First-principles data

Q: What does MACE-MPA-0 (machine-learned potential) give for Mn2Fe3 [C2/m]?
A: The E_f is 0.06 eV/atom.

Task: estimate the SevenNet-0 (machine-learned potential) result for hexagonal Th3FePt2Pb3 [P-6].
Answer: E_f -0.53 eV/atom

Task: estimate the MACE-MPA-0 (machine-learned potential) result for CsRbO6Cl2 [R3m].
Answer: E_f -0.94 eV/atom

Task: estimate the PBEsol result for SrAu2O4 [I41/a].
Answer: E_f -1.18 eV/atom